| Compound | Symmetry | Case | Method | Remark | Result |
|---|---|---|---|---|---|
| (11-20) ordered Mg0.5Zn0.5O surface | P3m1 | 8.2 Å slab | HSE06@PBE | - | VBM depth below vacuum 7.23 eV |
| Ta2F | Fmmm | neutral interstitial F, cell size N_atoms = 36 | WC | - | average DOS within approximately ±0.4 eV of the Fermi level 0.610 states/eV per atom |
| (110) antifluorite disodium telluride surface | - | 7.8 Å slab | revPBE+D3(BJ) | - | EA 2.48 eV |
| ordered Hg0.5Mg0.5Se | P3m1 | Au atom occupying a Mg lattice site, 1 in every 9 substituted | WC | - | computed HOMO-LUMO energy gap ΔEHL 0.000 eV |
| Ni2Cu | P-3m1 | neutral missing Cu atom, cell size N_atoms = 27 | GGA-PBE | - | average DOS within approximately ±0.4 eV of the Fermi level 1.266 states/eV per atom; spin polarisation of the electronic states near the Fermi level -59.77 %; total spin magnetic moment of the cell 9.697 μ_B; highest spin magnetic moment among all atomic sites 0.639 μ_B |
| ordered Sn0.5Ge0.5O2 | P-421m | Bi atom occupying a Sn lattice site, 1 in every 4 substituted | GGA-PBEsol | - | lattice parameter a 4.640 Å; cell length c 6.211 Å; avg. dopant–NN distance (6 neighbors) 2.166 Å; ΔV/V (per-atom volumes) 3.369 % |
| TaW2CN2 | Amm2 | - | GGA-PBE | - | mean atomic volume 10.6 Å³/atom |
| Ba2CaPbNb4O12 | I4/mmm | - | revTPSS | - | average DOS within approximately ±0.4 eV of the Fermi level 0.260 states/eV per atom |
| MoSiO4 | Cmmm | - | GGA-PBEsol | - | mean atomic volume 9.3 Å³/atom |
| InSbSTe2 | R3m | two-dimensional crystal, 1-layer slab | PBE+D3(BJ) | - | computed minimum direct band gap 0.857 eV |
| ScCl3 | R-3 | S substituting for Cl, under +1.5% of biaxial strain in the (0001) plane, 1 in 24 | PBE+D3(BJ) | - | total spin magnetic moment of the cell 1 μ_B; highest spin magnetic moment among all atomic sites 0.590 μ_B |
| β-germanium(IV) nitride | - | - | GGA-PBE | - | computed energy gap 2.32 eV |
| titanium orthosilicate | Pmc21 | - | rigid-ion Morse (force field) | - | mean atomic volume 19.0 Å³/atom |
| A7 elemental antimony | - | In at a substitutional site, 1 in every 32 substituted | GGA-PBE | doubtful | substitution energy E_sub 0.24 eV |
| Ga4As3P | P-43m | neutral As vacancy, 32-atom cell, from the pure elements | GGA-PBE | - | defect formation enthalpy ΔHf 3.19 eV |
| In3PAsSb | Cm | - | PET-OMAD-S (machine-learned potential) | without LO-TO splitting | highest Γ-point phonon frequency 303 cm-1 |